DFT results

## Ge1 Mg1 Rh2 (space group Fm-3m)
r²SCAN+rVV10 results
volumetric mass density: 9.16 g/cm³
ΔE vs. competing phases: -10 meV per atom
atomisation energy per atom: 5.02 eV per atom
density of states at the Fermi energy: 0.26 per eV per atom

## FeSi-type RuSi (space group P213)
r²SCANh results
formation energy: -0.78 eV per atom
observed: RuSi (phase not stated): formation enthalpy -67 kJ/mol (298 K)

## S3 Sn1 Tl1 (space group P-1)
r2SCAN results
net magnetization: 0.00 μB per atom

## Cu2 Ga3 Sm3 (space group Cmcm)
r2SCAN results
V/N: 21.0 Å^3/atom

## Pb8 Te1 (space group R-3m)
r2SCAN results
volumetric mass density: 10.56 g/cm³
ΔE vs. competing phases: 140 meV per atom
atomisation energy per atom: 2.73 eV per atom
density of states at the Fermi energy: 0.51 per eV per atom

## F48 Na8 Ni8 Pb1 Tl7 (space group P312)
HSE06 results
V/N: 14.3 Å^3/atom

## Rb1 Se2 Ti1 (space group R-3m)
r²SCAN+rVV10 results
remark: the magnetic order is undecided
maximum on-site magnetic moment: 0.85 μ_B
μ0M: 0.00 T
Fermi-level spin polarization magnitude: 0.00 %
ferromagnetic stabilization energy relative to the lowest competing magnetic order: -1 meV per magnetic atom

## Cd1 O4 Rh2(0 0 1) surface (space group Pnma)
r2SCAN results
surface energy σ: 1.31 J/m²

## Y3N2 (space group R-3m), (01-18) surface
r²SCAN+D4 results
work function φ: 2.32 eV

## chalcopyrite-type ZnSnP2
G0W0 with spin-orbit coupling results
theoretical bandgap: 1.64 eV
observed: band gap 1.45 eV (298 K)

## Hf2Zr2N3 (space group C2/m), dilute P solute
r2SCAN results
ΔH_sol(P): -1.02 eV
E_sol(P) at the solubility limit: 2.41 eV
ΔV_rel(P): 12.1 Å^3

## Ga2 Mo1(1 0 0) surface (space group Fddd)
r2SCAN results
surface energy σ: 1.62 J/m²

## Ag1 Sr2 Zn1 (space group Amm2)
r2SCAN results
volumetric mass density: 4.58 g/cm³
ΔE vs. competing phases: 3 meV per atom
atomisation energy per atom: 2.22 eV per atom
density of states at the Fermi energy: 0.67 per eV per atom

## As1 Pd4 Sn1 (space group Pnma)
r2SCAN results
formation energy: -0.46 eV per atom

## Ni7 Pd1 Si8 (space group P-1)
PBEsol results
bulk modulus: 182 GPa

## Be3 Se4 Zn1 (space group I-42m)
r2SCAN results
rigidity modulus: 48 GPa
Young's modulus (Y): 119 GPa

## TmFe3Si2 (space group P6/mmm), (11-21) surface
r2SCAN results
work function φ: 3.89 eV

## YMg2Si2 (space group P-3m1), (10-12) surface
r2SCAN results
work function φ: 3.79 eV

## In2AlP3 (space group Imm2), (010) surface, against: InP
band alignment in DD-RSH-CAM (as a correction to r²SCAN) results
DD-RSH-CAM conduction band offset relative to InP: 0.67 eV
DD-RSH-CAM barrier height Φh for holes coming from InP: 0.16 eV
lowest charge-injection barrier Φ_min from InP at the DD-RSH-CAM level: 0.16 eV

## Ag24 P23 Re1 S24 (space group P1)
r²SCANh results
V/N: 20.7 Å^3/atom

## Ag16 Se32 Si7 Ti1 Zn8 (space group I-4)
r²SCANh results
net magnetization: 0.00 μB per atom

## O3 Rb2 Ti1 (space group Cmce)
r²SCAN+rVV10 results
net magnetization: 0.00 μB per atom

## Pd5 Sr1 (space group P6/mmm)
LDA results
average energy of a set of vacancies: 1.43 eV

## Co2 In3 Ti3 (space group P-62m)
r2SCAN results
volumetric mass density: 7.55 g/cm³
ΔE vs. competing phases: 46 meV per atom
atomisation energy per atom: 4.10 eV per atom
density of states at the Fermi energy: 0.50 per eV per atom